DFT results

trigonal ClO6PtRb [P312] (uniaxial strain ∥ [0001]: +1%) was studied in r2SCAN meta-GGA, where its volume equals 15 Å³/atom.